{"compound": "GB diffusion of Ag in bcc Mo (along the Σ5(310)[001] STGB)", "method": "DFT (PBEsol)", "remark": "the same calculation in r2SCAN missed its lab check", "segregation energy from its most stable site in bulk Mo (negative if bound) [eV]": -0.67}